{"compound": "Ti2TaAl9", "space_group": "C2/m", "system": "(100) surface, 6.8 Å film", "method": "HSE", "remark": "doubtful: it includes the strain energy of another functional's geometry", "γ_surf [J m⁻²]": 1.71}
{"compound": "InFeB2O6", "space_group": "R-3", "system": "Pb substituting for In, 1 in 4", "method": "MN15-L", "remark": "not the ground state; doubtful: the run may have ended in a false, metastable or unconverged electronic or spin state", "net spin magnetisation per cell [μB]": 5, "largest local spin magnetic moment μ_spin [μB]": 1.420}